DFT results

r2SCAN predicts that As3B4P [Pmn21] has a formation energy of -0.18 eV atom⁻¹.
r2SCAN predicts that As3CuGe2 [Cc] has an atomic volume of 22.0 Å3/atom.